When Au_Ta substitutional defect in amorphous Ta36Si14N50 (mean over sites) is calculated with RPBE on r2SCAN geometries (remark: not checked against measurements; a learned potential made the glass; the glass settled further at some sites; only 1 site gave a value; sites were chosen for an easy hop of the host's atom), the barrier to hop into a neighbouring Ta vacancy is 0.42 eV.
We ran PBEsol on r2SCAN geometries on Ir_Ta substitutional defect in amorphous TaN (mean over sites) (remark: not checked against measurements; a learned potential made the glass; some hops don't start from their lowest state; sites were chosen for an easy hop of the host's atom) and found that its barrier to hop into a neighbouring Ta vacancy is 0.56 eV.